Task: estimate the PBEsol result for antimony replacing iron (next to 8 Fe) in cubic Fe11Si5 (Pm-3m) (1 in 22).
Answer: DOS within ~0.4 eV of E_F 0.681 states/eV per atom, spin polarization near the Fermi level 38.32 %, cell spin magnetic moment 21.07 μ_B and largest on-site spin moment 2.660 μ_B

Task: estimate the r2SCAN result for the rhombohedral AuRh2Y4(10-11) surface (R-3m) (12.4 Å film).
Answer: surface energy σ 1.24 J/m2

Task: estimate the PBEsol result for the tetragonal Ni4CaSi2(101) surface (I4/mcm) (7.6 Å film).
Answer: surface energy σ 1.84 J/m2

Task: estimate the TM result for the monoclinic PdPtBa2(100) surface (P2_1/m) (5.7 Å film) (remark: doubtful: it includes the strain energy of another functional's geometry).
Answer: surface energy σ 0.47 J/m2